ωB97M-V//r2SCAN+rVV10 gives the reaction La(C2H5)2* + F* → La vacancy + LaF(C2H5)2(g) at a top La atom (originally bonded to 9 F) on LaF3(0001) (1.33 nm² cell) (remark: not checked against measurements; a state may be metastable) an E_des of the etch product of 6.06 eV.
ωB97M-V//r2SCAN+rVV10 gives the reaction Zn(acac)* + Cl* → Zn vacancy + ZnCl(acac)(g) at a top Zn atom (originally bonded to 4 Cl) on δ-ZnCl2(100) (1.82 nm² cell) (remark: not checked against measurements) an E_des of the etch product of 2.34 eV.
HSE06-D3(BJ)//r2SCAN+rVV10 gives the reaction HfH* + 3 Cl* → Hf vacancy + HfHCl3(g) at a top Hf atom (originally bonded to 4 O and 3 Cl) on Cl-covered monoclinic HfO₂(1̄11), 9.2 Cl atoms/nm² (1.31 nm² cell) (remark: not checked against measurements; includes the strain of a crowded layer; may include a rearrangement of the surface) an E_des of the etch product of 3.10 eV.
HSE06-D3(BJ)//r2SCAN+rVV10 gives the reaction AlCl2* + F* → Al vacancy + AlFCl2(g) at a top Al atom (originally bonded to 2 O and 2 F) on amorphous Al₂O₃ surface with an F coverage of 7.2 nm⁻² (1.11 nm² cell) (remark: not checked against measurements; a state may be metastable; one patch of a glass that a learned potential made; the surface is metastable, as it has a lower form) an E_des of the etch product of 3.18 eV.
r2SCAN+rVV10 predicts that the reaction Mg(PMe3)* + 2 Cl* → Mg vacancy + MgCl2(PMe3)(g) at a top Mg atom (originally bonded to 5 Cl) on MgCl₂(101̄4) slab (1.56 nm² cell) (remark: not checked against measurements) has an E_des of the etch product of 3.30 eV.
HSE06-D3(BJ)//r2SCAN+rVV10 predicts that the reaction Hf(CH3)2* + 2 F* → HfF2(CH3)2(g) at the added Hf atom (originally bonded to 6 F) on HfF₄(100) with one added HfF₄ unit (1.52 nm² cell) (remark: not checked against measurements) has an E_des of the etch product of 1.46 eV.
HSE06-D3(BJ)//r2SCAN+rVV10 gives the reaction Al(Me2amd)2* + F* → Al vacancy + AlF(Me2amd)2(g) (Me2amd = N,N'-dimethylacetamidinate) at a top Al atom (originally bonded to 5 F) on α-AlF₃, (112̄0) surface (1.39 nm² cell) (remark: not checked against measurements) an E_des of the etch product of 5.28 eV.
rev-vdW-DF2//r2SCAN+rVV10 gives the reaction Ga(OiPr)* + 2 F* → Ga vacancy + GaF2(OiPr)(g) at a top Ga atom (originally bonded to 3 F and 2 O) on surface-fluorinated β-Ga₂O₃(010), 11.6 F nm⁻² (1.37 nm² cell) (remark: not checked against measurements; the surface is metastable, as it has a lower form) an E_des of the etch product of 4.57 eV.
rev-vdW-DF2//r2SCAN+rVV10 predicts that the reaction Mg(hfac)2* → Mg vacancy + Mg(hfac)2(g) at a top Mg atom (originally bonded to 5 F) on MgF₂(110) slab (1.58 nm² cell) (remark: not checked against measurements; a state may be metastable) has an E_des of the etch product of 3.47 eV.
r2SCAN+rVV10 predicts that the reaction ZnCl2(N2H4)* + 2 H* (on O) → Zn vacancy holding 2 H + ZnCl2(N2H4)(g) at a top Zn atom (originally bonded to 3 O) on wurtzite-type ZnO(101̄0), clean surface (1.34 nm² cell) (remark: not checked against measurements; a state may be metastable) has an E_des of the etch product of 3.87 eV.
r2SCAN+rVV10 predicts that the reaction Zr(OiPr)2* + 2 F* → Zr vacancy + ZrF2(OiPr)2(g) at a top Zr atom (originally bonded to 6 F) on β-ZrF4(100) (1.54 nm² cell) (remark: not checked against measurements; a state may be metastable) has an E_des of the etch product of 4.26 eV.
ωB97M-V//r2SCAN+rVV10 gives the reaction La(TMEDA)* + 3 Cl* → La vacancy + LaCl3(TMEDA)(g) (TMEDA = tetramethylethylenediamine) at a top La atom (originally bonded to 8 Cl) on LaCl₃(101̄0) slab (1.96 nm² cell) (remark: not checked against measurements; a state may be metastable) an E_des of the etch product of 4.44 eV.
r2SCAN+rVV10 gives the reaction Hf(hfac)* + 3 F* → HfF3(hfac)(g) at the added Hf atom (originally bonded to 6 F) on HfF4(100) with one added HfF4 unit (1.52 nm² cell) (remark: not checked against measurements) an E_des of the etch product of 2.65 eV.
RPBE//r2SCAN+rVV10 gives the reaction In(Me2amd)3* → In vacancy + In(Me2amd)3(g) (Me2amd = N,N'-dimethylacetamidinate) at a top In atom (originally bonded to 6 F) on InF₃(011̄2) slab (1.17 nm² cell) (remark: not checked against measurements; a state may be metastable; crowded by its periodic images) an E_des of the etch product of 0.42 eV.
ωB97M-V//r2SCAN+rVV10 predicts that the reaction ZnH* + F* → Zn vacancy + ZnHF(g) at a top Zn atom (originally bonded to 5 F) on ZnF₂(110) slab (1.65 nm² cell) (remark: not checked against measurements; a state may be metastable) has an E_des of the etch product of 2.70 eV.
HSE06-D3(BJ)//r2SCAN+rVV10 predicts that the reaction InH2* + F* → In vacancy + InH2F(g) at a top In atom (originally bonded to 3 O and 3 F) on fluorinated bixbyite In2O3(111), with 3.4 F per nm² (1.78 nm² cell) (remark: not checked against measurements; a state may be metastable) has an E_des of the etch product of 3.64 eV.